Calculated properties

Task: estimate the DFT (r2SCAN) result for a neutral interstitial boron atom in monoclinic Ge<sub>3</sub>Ni<sub>6</sub>Pt<sub>2</sub>Si<sub>5</sub> (space group Pm) (calculated in a cell of 32 atoms).
Answer: DOS near E<sub>F</sub> (about ±0.4 eV) 0.310 states/eV per atom

Task: estimate the hybrid DFT (HSE06) result for a neutral Al vacancy (next to 6 Al, 2 Ni and 6 Ru) in NbRu3Ni2Al4 (space group Amm2) (40-atom cell, from the pure elements) (remark: doubtful: it includes the strain energy of another functional's geometry).
Answer: defect formation energy 3.7 eV